Simulation summary

Σ5 (210)[001] symmetric tilt grain boundary in rock-salt TiN by r²SCAN => closest N-N approach 2.89 Å, nearest-neighbor N-Ti distance (shortest) 1.94 Å, closest Ti-Ti approach 2.89 Å